A Ga atom (bonded to 4 O at 1.81 to 1.95 Å) (the higher in coupling of 2 such) in amorphous InGaZnO4 of low density (4.75 g/cm³) (defect-free, quenched sample 4) was studied in r2SCAN with semicore states (remark: such values missed their lab check; a learned potential made the glass), where its ⁷¹Ga quadrupole coupling C_Q (eQV_zz/h) equals 26.1 MHz.